Calculated properties

At the LDA level, Ta2MoO6(001) surface in P42/mnm (17.0 Å thick) (remark: doubtful: it includes the strain energy of another functional's geometry) shows a surface energy of 2.59 J/m2.

According to HSE06, In2Al(001) surface in C2/c (13.3 Å thick) has a work function of 3.95 eV.

At the r2SCAN level, Ge_C (next to 2 Ta and 4 Ti) in TaTi3C4 in Pm-3m (1 of 16 replaced) shows a lattice constant a of 4.423 Å, a mean distance from the doped site to its 6 nearest neighbours of 2.368 Å and a change in volume per atom of 3.949 %.

At the r2SCAN level, Zr4CuAs in P4/mcc shows a calculated band gap of 0.00 eV.

At the r2SCAN level, Pd3Au2Al in Cmmm shows a volume of 15.5 Å³/atom.

According to r2SCAN, Hf3Co4Si4 in Immm has a volume of 13.6 Å³/atom.

At the HSE06 level, Sb_Te in MgCdSTe in Pmm2 (1 of 8 replaced) shows a calculated gap between filled and empty levels of 0.817 eV, a net spin moment of the cell of 1 μB and a largest spin moment on one atom of 0.308 μB.

At the PBEsol level, PdZn3(100) surface in I4/mmm (5.5 Å thick) shows a work function of 4.41 eV.

According to PBEsol+SOC, a slab model of the (001) surface of HfNb6Mo2 (thickness: approx. 9 Å, indexing: ordered cell) has a density of states within about 0.2 eV of the Fermi level of 1.023 states/eV per atom.

According to PBEsol, neutral Pt_Ag in Pt2AgSe4 in P2/m (28-atom supercell, referenced to the pure elements) has a formation energy of 0.63 eV.

According to HSEsol, CdHgSSe(11-20) surface in P3m1 (6.3 Å thick) has an electron affinity of 4.01 eV.

According to r2SCAN+D4+SOC, P substituting for Te (next to 4 Hg) in Hg2ZnTe3 in I-4m2 (1 in 15) (remark: doubtful: it includes the strain energy of another functional's geometry) has a substitution energy of 0.88 eV.